Calculated properties

1. LiAgAl<sub>2</sub>Te<sub>4</sub> (I-4): r2SCAN+rVV10 compression modulus 40 GPa
2. Pt9Sn2Sb (P4/mmm): r2SCAN compression modulus 218 GPa
3. Li<sub>4</sub>ZrF<sub>8</sub> (Pnma): r2SCAN compression modulus 69 GPa
4. HfTi<sub>3</sub>Rh<sub>2</sub> (P4mm): r2SCAN compression modulus 168 GPa
5. K<sub>3</sub>Mn<sub>4</sub>F<sub>12</sub> (Im-3m): r2SCAN+U compression modulus 80 GPa
6. Ca2PdAu (P4/mmm): r2SCAN compression modulus 58 GPa
7. WNi<sub>6</sub>Pd (P4/mmm): r2SCAN compression modulus 228 GPa
8. TlBi2O4Br (P4/mmm): r2SCAN compression modulus 71 GPa